Task: estimate the r²SCAN on r²SCAN+rVV10 geometries result for a surface Rh atom (bonded to 9 Rh, and to Cl and Si of the adsorbate; 0.1 Å above the adsorbate-free surface's top heavy atom) beside reacted SiHCl3 (split into Cl2Si (on Rh), H (on Rh) and Cl (on Rh)) on clean Rh(111) (coverage 1.01 per nm²) (remark: other products may be lower).
Answer: Bader charge of Rh (ground state) 0.06 e and Bader charge of Rh (with the core hole, counting its charge) -0.06 e

Task: estimate the PBEsol on rescaled r²SCAN geometries result for a suspended (111)-oriented film, 1.19 nm in thickness, of metallic silver (Fm3̄m, No. 225) (5 atomic layers, with 6.9 H atoms/nm² adsorbed in an ordered layer on the top face, 300 K, current along [1-21]) (remark: not checked against measurements).
Answer: ballistic conductance per width 9.46 G₀/nm, ballistic conductance per cross-sectional area 0.626 ×10¹⁵ S/m², ratio to the bulk's ballistic conductance per area 0.707, ratio to the bulk's conductivity (at the same constant relaxation time) 0.494 and ratio to the clean film's ballistic conductance (along the same crystal direction) 0.721